Computed values

compound  symmetry  system  functional  remark  result
Sr3Ca3As4P2  P-62m  Ge substituting for P, 1 in 6  LDA  doubtful  total magnetization of the cell 0.003 μ_B; largest local magnetic moment (spin contribution) 0.000 μ_B
Pd7CuAs2  I4/mmm  (100) face, t_film = 7.9 Å  PBEsol  -  density of states within about 0.2 eV of the Fermi energy 0.578 states/eV per atom
Cr3Si-type Nb3Rh  -  tungsten dopant on a niobium site, W doping level: 16.7%  HSE06  -  density of states within about 0.4 eV of the Fermi energy 0.637 states/eV per atom
Rh2CuSi  P4/mmm  In substituting for Si, 1 in 8  PET-OMAD-S (machine-learned potential)  -  energy of substitution 2.30 eV